Within LDA, wurtzite GaN with Ca on 18.8% of the cation sites and compensating vacancies on 6.25% of the N sites (stress-free, one quasi-random Ga39Ca9N45 cell) (remark: the same calculation in r2SCAN+rVV10 missed its lab check; the gap is narrow, which makes responses unsure) is found to have an ε$_∞$ perpendicular to c of 6.70 and an optical dielectric constant along the c-axis of 6.81.

w-GaN:Lu with Lu at 33.3% of cation sites ((0001) film at +2% biaxial strain, one quasi-random Ga32Lu16N48 cell) was studied in r2SCAN+rVV10 (remark: this method missed its lab check), where its ε$_∞$ perpendicular to c equals 5.91 and its optical dielectric constant along the c-axis equals 6.02.